Simulation summary

According to rev-vdW-DF2, the band of the N-C stretch of CH2 bonded to C and N (mixed with the rock of CH3 bonded to C; the lower in wavenumber of 2 such; one mode per cell) at the reacting site after the step O-H* + Hf(NEtMe)4 → O-Hf(NEtMe)3* + HNEtMe on α-cristobalite SiO₂(101) surface with 4.9 single silanol groups per nm² (1.6 nm² supercell) (remark: the product may have lower forms) has an average length of the stretching bonds of 1.485 Å.